First-principles data

With r2SCAN, we obtain for Ni2Ce3B2N3 (space group I4/mmm, tetragonal) a D(EF) of 0.61 per eV per atom.
With r2SCAN, we obtain for AuPt8La3 (space group R3m, rhombohedral) a D(EF) of 0.56 per eV per atom.